Computed values

Crystal; Case; Theory; Remark; E_ads of the molecule (negative = bound) [eV]
β-Si3N4(0001) with 6.0 OH and 6.0 NH per nm², carrying the product of O-H* + MoCl5 → O-MoCl4* + HCl; H2 adsorbed, lateral cell area: 1.50 nm²; optB88-vdW//r2SCAN+rVV10; "not checked against measurements; the precursor's own reaction is doubtful; the slab has a lower form"; -0.04
methylated amorphous SiO2 (a model of SiOCH), with 2.8 Si-CH3 and 1.4 OH per nm²; TiBr4 adsorbed, 1.45 nm² cell; rev-vdW-DF2//r2SCAN+rVV10; "not checked against measurements; one patch of a glass that a learned potential made; the slab may have a lower form"; -0.42
bare TiN(100); "tetrakis(dimethylamido)zirconium adsorbed on a full inhibitor layer of acetylacetone (enol) (bound by Hacac → C5H7O2* + ½ H2; 3.4 per nm²), 1.78 nm² cell"; r2SCAN+rVV10; "not checked against measurements; its electronic state is in doubt"; -0.71
amorphous HfO2 with 6.7 OH/nm²; "HfCl4 adsorbed on a full inhibitor layer of butylamine (bound by BuNH2 + OH* → C4H10N* + H2O; 4.2 per nm²), less one molecule per cell,, lateral cell area: 1.19 nm²"; ωB97M-V//r2SCAN+rVV10; "not checked against measurements; includes a rearrangement of the surface; one patch of a glass that a learned potential made"; -2.25
clean Cu(111); "SiH2I2 adsorbed on a full inhibitor layer of butanethiol (bound by BuSH → C4H9S* + ½ H2; 6.1 per nm²), lateral cell area: 1.48 nm²"; optB88-vdW//r2SCAN+rVV10; not checked against measurements; -0.43
clean Ru(0001); hexanethiol adsorbed, lateral cell area: 1.01 nm²; rev-vdW-DF2//r2SCAN+rVV10; this method missed its lab check on desorption; -1.97
bare W(110); "MoCl5 adsorbed on a full inhibitor layer of methanethiol (bound by MeSH → CH3S* + ½ H2; 8.1 per nm²), 1.48 nm² cell"; r2SCAN+rVV10; "not checked against measurements; the adsorbed precursor is ionized, so this holds only at about one per cell"; -2.47
amorphous Al2O3 with 7.2 OH per nm²; "H2O adsorbed on a full inhibitor layer of butylphosphonic acid (bound by BuPO3H2 + OH* → PC4H10O3* + H2O; 5.4 per nm²), 1.11 nm² cell"; rev-vdW-DF2//r2SCAN+rVV10; "r2SCAN+rVV10 missed its lab check on layers' densities and losses; one patch of a glass that a learned potential made; the reference surface relaxed to a lower form; the slab has a lower form"; -0.38
clean Mo(110); "MoOCl4 adsorbed on a full inhibitor layer of acetic acid (bound by AcOH → C2H3O* + O* + ½ H2; 3.9 per nm²), less one molecule per cell,, lateral cell area: 1.54 nm²"; rev-vdW-DF2//r2SCAN+rVV10; not checked against measurements; -3.05